DFT results

wurtzite magnesium monoxide, lattice parameters set to ZnO values by r²SCAN => calculated smallest valence-to-conduction band gap at the same k-point 4.361 eV [lab value: unstrained MgO (Fm-3m): band gap = 7.7 eV (approximate)]
Ba3Pb2O7 [I4/mmm] by MACE-MPA-0+D3(BJ) (machine-learned potential) => lowest zone-center optical phonon frequency (negative if imaginary) 49.77 cm^-1
hafnium zirconium vanadium nitride (HfZr₂VN₄) [C2/m] by SCAN => magnetic moment per atom 0.21 μB per atom
indium copper oxide (In₃Cu₅O₄) [Cm], P = 3 GPa by r²SCAN => maximum distance from Cu to its first-shell neighbors 1.873 angstrom, relative volume change -3.709 %
ordered Hf₀.₂₅Zr₀.₇₅Si [Pm] by PET-MAD-S 1.6 (machine-learned potential) (remark: without LO-TO splitting) => highest optical phonon frequency at Γ 396 cm^-1
2H-tantalum disulphide by PBE+D3(BJ) => a 3.301 angstrom, lattice constant c 12.02 angstrom, density 7.173 g cm⁻³, mean NN distance 2.468 angstrom [lab value: a = 3.31, c = 12.1 Å (hexagonal, two-layer), density = 6.86 g/cm³ (hexagonal)]
iron monoxide (FeO) [I4̄m2] by MS2 => magnetic moment per atom 0.00 μB per atom
gold arsenide (Au₅As) [R32] by PBEsol => density of states at the Fermi level 0.309 states/eV per atom
sodium lithium telluride (NaLiTe) [P4/nmm] by r2SCANh => calculated bandgap 3.44 eV
Nb2S3Se [P3m1] by optB86b-vdW => DOS within ~0.2 eV of E_F 0.887 states/eV per atom
GeSe, sheet, +1.5% biaxial strain in its plane by PBEsol => lowest zone-center optical phonon frequency (negative if imaginary) 66.27 cm^-1
stannic sulfide (SnS₂) [I4̄2d] by HSE06 => calculated bandgap 3.02 eV [lab value: SnS2 (hexagonal, P-3m1): band gap = 2.22 eV (300 K)]
Co6 Ge3 Si3 Zr1 [P6̄m2] by PBEsol => formation enthalpy -0.51 eV per atom
Al1 B1 Ga2 P4 [Pm] by PET-MAD-S 1.6 (machine-learned potential) => mean atomic volume 18.0 A^3/atom
silver cobalt aluminum fluoride (AgCoAlF₆) [P321] by PBE+U => formation enthalpy -2.71 eV per atom
Al2 N1 P1 [P6̄m2] by PBE+D3(BJ) => mean atomic volume 19.2 A^3/atom